Calculated properties

gaseous OsMe3, name: trimethylosmium | ωB97M-V//ωB97X-D3(BJ) | Os 5d weight in the hole orbital created by vertical ionization 90 % | H 1s weight in the hole orbital created by vertical ionization 8 % | root-mean-square radius of the orbital emptied on vertical ionisation 1.4 Å
gaseous OsF3, name: osmium trifluoride | ωB97M-V//ωB97X-D3(BJ) | Os 5d weight in the hole orbital created by vertical ionization 73 % | Os 6s weight in the hole orbital created by vertical ionization 24 % | root-mean-square radius of the orbital emptied on vertical ionisation 1.2 Å
gaseous OsH4, name: osmium tetrahydride | ωB97M-V//ωB97X-D3(BJ) | Os 5d weight in the hole orbital created by vertical ionization 100 % | root-mean-square radius of the orbital emptied on vertical ionisation 1.1 Å